With HSE06 ΔSCF on r2SCAN geometries, we obtain for a metal with a share of the trapped electrons at interstitial H (charge -1; with two electrons trapped on metals) in amorphous In-Ga-Zn oxide (In:Ga:Zn = 3:1:1) (remark: not checked against measurements; a learned potential made the glass; without the cell's charged background, about 0.2 eV higher per unit of positive charge; most sites may ionize in a larger cell; most sites include a lasting rearrangement of the glass; most sites are probably less stable than at charge +1) an average In 3d chemical shift at 17 indium sites from the mean indium binding energy in the defect-free film of -0.52 eV, an In 3d BE shift vs. the defect-free film's In mean (lowest of 17 In sites) of -1.24 eV, a maximum ΔE_B(In 3d) over 17 In-occupied sites, referenced to the mean for In in the defect-free film of -0.05 eV, an In 3d BE shift vs. the defect-free film's In mean (average of the 4 sites with 3 O as bonded neighbors) of -0.49 eV, an In 3d BE shift vs. the defect-free film's In mean (average of the 8 sites with 4 O as bonded neighbors) of -0.57 eV and an In 3d BE shift vs. the defect-free film's In mean (average of the 5 sites with 5 O as bonded neighbors) of -0.47 eV.
Calculations on an In atom (with a share of the trapped electrons; neighbours O at 2.10, 2.30 and 2.33 Å; nearest metal Zn at 2.58 Å; 3.13 Å from the defect) at interstitial H (charge -1; as a hydroxyl; nearest metals Zn at 2.3 Å, Zn at 2.4 Å, Zn at 2.5 Å, In at 2.8 Å and Zn at 3.0 Å) in amorphous In-Zn oxide (In:Zn = 1:2) with r2SCAN ΔSCF (remark: not checked against measurements; a learned potential made the glass; metals trap two of the electrons, and in HSE06 such forms are almost never as stable as charge +1; without the cell's charged background, about 0.2 eV higher per unit of positive charge) yield a ΔBE(In 3d) relative to the In mean in the defect-free film of 0.03 eV.
With HSE06 ΔSCF on r2SCAN geometries, we obtain for an In atom (with a share of the trapped electrons; neighbours O at 2.18, 2.27, 2.27, 2.30 and 2.37 Å; nearest metal In at 3.07 Å; 2.76 Å from the defect) at interstitial H (charge -1; as a hydroxyl; nearest metals Ga at 2.5 Å, Ga at 2.6 Å, In at 2.8 Å, Ga at 3.1 Å and Ga at 3.1 Å) in amorphous In-Ga-Zn oxide (In:Ga:Zn = 2:1:1) (remark: not checked against measurements; a learned potential made the glass; it may ionize in a larger cell; metals trap two of the electrons, and in HSE06 such forms are almost never as stable as charge +1; includes a lasting rearrangement of the glass; without the cell's charged background, about 0.2 eV higher per unit of positive charge) a ΔBE(In 3d) relative to the In mean in the defect-free film of -0.40 eV.
With r2SCAN ΔSCF on HSE06 geometries, we obtain for an In atom (bonded to 4 O at 2.07 to 2.42 Å and 1 N at 2.10 Å; bonded to the added N; 2.3 Å into the amorphous In2O3 from the interface) at an O vacancy with added NH (charge 0; 1.0 Å into the amorphous In2O3 from the interface) in a stack of amorphous HfO2 on amorphous In2O3 (remark: atoms' shifts narrowly missed their lab check; one small model of the interface) an E_B − ⟨E_B⟩ for In 3d (average taken inside the amorphous In2O3 without the defect) of -0.35 eV.
With LAK ΔSCF on r2SCAN geometries, we obtain for an In atom (with a share of the trapped electrons; neighbours O at 2.19, 2.25, 2.25, 2.28 and 2.31 Å; nearest metal Ga at 2.76 Å; 1.67 Å from the defect) at an O vacancy (charge 0; the missing O was bonded to 1 In, 2 Ga and 1 Zn; nearest metals Ga at 1.6 Å, In at 1.7 Å, Ga at 2.5 Å, Zn at 2.6 Å and In at 3.8 Å) in amorphous In-Ga-Zn oxide (In:Ga:Zn = 1:2:1) (remark: not checked against measurements; a learned potential made the glass) a ΔBE(In 3d) relative to the In mean in the defect-free film of -0.36 eV.
With LAK ΔSCF on r2SCAN geometries, we obtain for an In atom (neighbours O at 2.04, 2.06, 2.15, 2.20, 2.53 and 2.59 Å; nearest metal Zn at 2.98 Å) in amorphous InGaZnO4 of low density (5.53 g/cm³) (defect-free, quenched sample 4) (remark: not checked against measurements; a learned potential made the glass) a ΔBE(In 3d) relative to the In mean in the defect-free film of 0.12 eV.
With HSE06 ΔSCF, we obtain for an In atom (bonded to 6 O at 2.11 to 2.26 Å; 2.5 Å from the defect's centre; 6.5 Å into the amorphous InGaZnO4 from the interface) at an O vacancy with added H (charge +3; 6.3 Å into the amorphous InGaZnO4 from the interface) in a stack of amorphous SiO2 on amorphous InGaZnO4 (remark: atoms' shifts narrowly missed their lab check; one small model of the interface; includes a wider rearrangement of the stack; atoms move off their sites; the passivant doesn't stay bonded at the defect) an In 3d CLS vs. the same atom with the defect absent of 0.89 eV.
Calculations on an In atom (with a share of the trapped electrons; neighbours O at 2.12, 2.14 and 2.25 Å; nearest metal In at 2.98 Å; 2.99 Å from the defect) at an O vacancy holding one H (charge -1; as H on metal; the missing O was bonded to 1 In, 1 Ga and 1 Zn; nearest metals Ga at 1.8 Å, Zn at 2.1 Å, In at 2.7 Å, In at 3.0 Å and Zn at 3.0 Å) in non-crystalline In–Ga–Zn oxide with [In]:[Ga]:[Zn] = 5:1:6 with r2SCAN ΔSCF (remark: not checked against measurements; a learned potential made the glass; it may ionize in a larger cell; metals trap two of the electrons, and in HSE06 such forms are almost never as stable as charge +1; includes a lasting rearrangement of the glass; without the cell's charged background, about 0.2 eV higher per unit of positive charge) yield a ΔBE(In 3d) relative to the In mean in the defect-free film of -0.33 eV.
With r2SCAN ΔSCF, we obtain for the metal atom (of those within 4 Å) whose 1s level changes most at an O vacancy (charge +2) in non-crystalline In–Ga–Zn oxide with [In]:[Ga]:[Zn] = 3:2:1 (remark: not checked against measurements; a learned potential made the glass; without the cell's charged background, about 0.2 eV higher per unit of positive charge) an average In 3d chemical shift at 4 indium sites from the mean indium binding energy in the defect-free film of 0.40 eV, an In 3d BE shift vs. the defect-free film's In mean (lowest of 4 In sites) of 0.19 eV and a maximum ΔE_B(In 3d) over 4 In-occupied sites, referenced to the mean for In in the defect-free film of 0.68 eV.
Calculations on an In atom (with a share of the trapped electrons; neighbours O at 2.11, 2.14, 2.18, 2.22 and 2.43 Å; nearest metal In at 2.79 Å; 3.56 Å from the defect) at an O vacancy holding one H (charge -1; as H on metal; the missing O was bonded to 1 In, 1 Ga and 1 Zn; nearest metals Ga at 1.9 Å, Zn at 1.9 Å, In at 2.2 Å, In at 3.5 Å and Ga at 3.5 Å) in amorphous In-Ga-Zn oxide (In:Ga:Zn = 2:1:2) with r2SCAN ΔSCF (remark: not checked against measurements; a learned potential made the glass; it may ionize in a larger cell; metals trap two of the electrons, and in HSE06 such forms are almost never as stable as charge +1; without the cell's charged background, about 0.2 eV higher per unit of positive charge) yield a ΔBE(In 3d) relative to the In mean in the defect-free film of -0.55 eV.
Calculations on an In atom (with a share of the trapped electrons; neighbours O at 2.11, 2.15, 2.16, 2.28 and 2.41 Å; nearest metal In at 2.98 Å; 2.26 Å from the defect) at an O vacancy holding one H (charge -1; as H on metal; the missing O was bonded to 4 In; nearest metals In at 1.9 Å, In at 2.0 Å, In at 2.3 Å, In at 2.3 Å and Ga at 3.5 Å) in non-crystalline In–Ga–Zn oxide with [In]:[Ga]:[Zn] = 3:1:2 with r2SCAN ΔSCF (remark: not checked against measurements; a learned potential made the glass; metals trap two of the electrons, and in HSE06 such forms are almost never as stable as charge +1; without the cell's charged background, about 0.2 eV higher per unit of positive charge) yield a ΔBE(In 3d) relative to the In mean in the defect-free film of -0.20 eV.
With r2SCAN ΔSCF, we obtain for C at the O position (CO) in bixbyite In2O3 (charge +4, atom: In with 4 O at 2.06 to 2.18 Å and 1 C at 2.28 Å, 2.3 Å from the defect) (remark: such values missed their lab check, which had only other elements; metastable, as the same atoms form a lower defect) an indium 3d core-electron binding energy minus its value at the same site in the defect-free lattice of 1.76 eV, a ΔE_B(In 3d) relative to the perfect-crystal In site average of 1.72 eV, an initial-state component of the indium 3d XPS chemical shift, referenced to the same crystallographic site in the defect-free host of 1.90 eV and a screening contribution to the In 3d binding-energy shift with respect to the corresponding site in the pristine crystal of -0.14 eV.